Simulation summary

According to r2SCAN+rVV10, an O atom (in C3H7O; bonded to C, and to 3 Ru of the surface) of reacted acetone (turned into C3H7O (with H from the slab, on Ru)) on Ru(0001) fully covered with fcc-site H (coverage 0.99 per nm²) (remark: other products may be lower) has a bond distance R(O–C) of 1.45 Å, a distance from O to the nearest surface Ru atom of 2.13 Å, a maximum O–Ru bond distance to the substrate of 2.17 Å and a Δz above the uppermost heavy atom of the adsorbate-free surface of 1.5 Å.
According to r2SCAN+rVV10, an O atom (bonded to C, and to Al of the surface; accepting an H bond from O) of intact adsorbed acetylacetone (enol) on adsorbate-free Al(111) (coverage 0.91 per nm²) has a bond distance R(O–C) of 1.36 Å, an O–Al bond length to the surface of 1.81 Å, a H···A distance as acceptor A in O–H···A of 1.80 Å and a Δz above the uppermost heavy atom of the adsorbate-free surface of 2.1 Å.
According to r2SCAN+rVV10, an O atom (in C3H7O; bonded to C, and to Si of the surface) of reacted acetone (turned into C3H7O (with H from the slab, on Si)) on Si(100)-(2×1), with one OH and one H on each dimer, and every OH on the same side of the row (coverage 0.85 per nm²) (remark: other products may be lower) has a bond distance R(O–C) of 1.44 Å, an O–Si bond length to the surface of 1.65 Å and a Δz above the uppermost heavy atom of the adsorbate-free surface of 0.1 Å.
At the r2SCAN+rVV10 level, an O atom (bonded to C and Hf; accepting an H bond from N; one of 4 alike) of intact adsorbed Hf(OiPr)4 on β-Si3N4 (0001) facet functionalized with NH2 at 6.0/nm² and NH at 6.0/nm² (coverage 0.67 per nm²) shows a bond distance R(O–C) of 1.41 Å, a bond distance R(O–Hf) of 1.98 Å, a H···A distance as acceptor A in N–H···A of 2.19 Å and a Δz above the uppermost heavy atom of the adsorbate-free surface of 2.1 Å.
According to r2SCAN+rVV10, an O atom (in C8H10O2Ru; bonded to C, and to Mo of the surface) of reacted tricarbonyl(2,3-dimethylbutadiene)ruthenium (split into C8H10O2Ru (on Mo) and CO (on Mo)) on bare Mo(110) (coverage 0.89 per nm²) (remark: other products may be lower) has a bond distance R(O–C) of 1.30 Å, an O–Mo bond length to the surface of 2.11 Å and a Δz above the uppermost heavy atom of the adsorbate-free surface of 2.1 Å.
At the r2SCAN+rVV10 level, an O atom (bonded to C, and to Ir of the surface) of intact adsorbed acetone on Ir(111)-(2×2) with 0.25 ML of O in fcc sites (coverage 0.98 per nm²) shows a bond distance R(O–C) of 1.24 Å, an O–Ir bond length to the surface of 2.12 Å and a Δz above the uppermost heavy atom of the adsorbate-free surface of 0.9 Å.
At the r2SCAN+rVV10 level, an O atom (bonded to C and Si, and to Si of the surface) of intact adsorbed SiMe3(OEt) on dried a-SiO2 with strained, exposed Si atoms and 1.4 free OH groups per nm² (coverage 0.69 per nm²) (remark: one small patch, and a learned potential made the glass; the surface is metastable, as it has a lower form) shows a bond distance R(O–C) of 1.49 Å, a bond distance R(O–Si) of 1.75 Å, an O–Si bond length to the surface of 1.81 Å and a Δz above the uppermost heavy atom of the adsorbate-free surface of 0.1 Å.
At the r2SCAN+rVV10 level, an O atom (in C10H10Co2O4; bonded to C, and to Rh of the surface) of reacted dicobalt hexacarbonyl tert-butylacetylene (split into C10H10Co2O4 (on Rh) and 2 × CO (on Rh)) on adsorbate-free Rh(111) (coverage 1.01 per nm²) (remark: other products may be lower) shows a bond distance R(O–C) of 1.22 Å, an O–Rh bond length to the surface of 2.22 Å and a Δz above the uppermost heavy atom of the adsorbate-free surface of 2.2 Å.
According to r2SCAN+rVV10, an O atom (in C2H3O2; bonded to C, and to 2 Y of the surface) of reacted acetic acid (split into C2H3O2 (on Y) and H (on O)) on bare bixbyite Y2O3(111) (coverage 0.52 per nm²) (remark: other products may be lower) has a bond distance R(O–C) of 1.29 Å, a distance from O to the nearest surface Y atom of 2.50 Å, a maximum O–Y bond distance to the substrate of 2.55 Å and a Δz above the uppermost heavy atom of the adsorbate-free surface of 0.6 Å.
According to r2SCAN+rVV10, an O atom (bonded to C and Si, and to Ru of the surface) of intact adsorbed Si(OEt)4 on clean RuAl(110) surface (coverage 1.00 per nm²) (remark: at best metastable, as a reacted form is lower) has a bond distance R(O–C) of 1.43 Å, a bond distance R(O–Si) of 1.72 Å, an O–Ru bond length to the surface of 2.23 Å and a Δz above the uppermost heavy atom of the adsorbate-free surface of 2.3 Å.
According to r2SCAN+rVV10, an O atom (in C9H21O6Ti; bonded to C and Ti; accepting an H bond from O; one of 3 alike) of the adsorbed product of the step O-Ti(OiPr)3* + O3 → O-Ti(OiPr)2(OCMe2-OOOH)* (earlier: Ti(OiPr)4 binds at O-H and loses OiPr as iPrOH) on surface-hydroxylated anatase TiO2(001) (4.7 OH_t/nm²) (coverage 0.78 per nm²) (remark: the real surface's full reconstruction is left out; the product may have lower forms) has a bond distance R(O–C) of 1.44 Å, a bond distance R(O–Ti) of 1.89 Å, a H···A distance as acceptor A in O–H···A of 1.57 Å and a Δz above the uppermost heavy atom of the adsorbate-free surface of 1.5 Å.
At the r2SCAN+rVV10 level, an O atom (bonded to C and Si, and to Hf of the surface) of intact adsorbed SiMe3(OEt) on hydroxylated monoclinic HfO2(-111), with 2.3 terminal OH and 2.3 bridging OH per nm² (coverage 0.76 per nm²) shows a bond distance R(O–C) of 1.47 Å, a bond distance R(O–Si) of 1.73 Å, an O–Hf bond length to the surface of 2.40 Å and a Δz above the uppermost heavy atom of the adsorbate-free surface of 0.8 Å.
According to r2SCAN+rVV10, an O atom (bonded to C and Si, and to Si of the surface) of intact adsorbed SiMe3(OMe) on NiSi(010) (clean surface, Pnma indexing, b = shortest axis) (coverage 0.89 per nm²) (remark: the thin slab distorts; the surface is metastable, as it has a lower form) has a bond distance R(O–C) of 1.46 Å, a bond distance R(O–Si) of 1.75 Å, an O–Si bond length to the surface of 1.89 Å and a Δz above the uppermost heavy atom of the adsorbate-free surface of 1.9 Å.
According to r2SCAN+rVV10, an O atom (bonded to C, and to Al of the surface) of intact adsorbed acetic acid on clean NiAl(110) surface (coverage 1.08 per nm²) (remark: at best metastable, as a reacted form is lower) has a bond distance R(O–C) of 1.24 Å, an O–Al bond length to the surface of 1.93 Å and a Δz above the uppermost heavy atom of the adsorbate-free surface of 2.1 Å.
At the r2SCAN+rVV10 level, an O atom (bonded to C; one of 5 alike) of intact adsorbed Mo(CO)6 on bare amorphous InGaZnO4 (coverage 0.86 per nm²) (remark: one small patch, and a learned potential made the glass) shows a bond distance R(O–C) of 1.14 Å and a Δz above the uppermost heavy atom of the adsorbate-free surface of 4.4 Å.
According to r2SCAN+rVV10, an O atom (in C2H3O2; bonded to C; accepting 2 H bonds from O) of reacted acetic acid (split into C2H3O2 (on Zr) and H (on O)) on hydroxylated monoclinic ZrO2(-111), with 4.5 bridging OH per nm² (coverage 0.75 per nm²) (remark: other products may be lower) has a bond distance R(O–C) of 1.25 Å, a d_min(H···A) for H-bonds accepted from O of 1.66 Å and a Δz above the uppermost heavy atom of the adsorbate-free surface of 1.4 Å.